- Na4CdHgSn2Se8 (P-42m): HSE06 hybrid DFT enthalpy of mixing ΔH_mix from the I-42m end members Na2HgSnSe4 and Na2CdSnSe4 0.083 meV per atom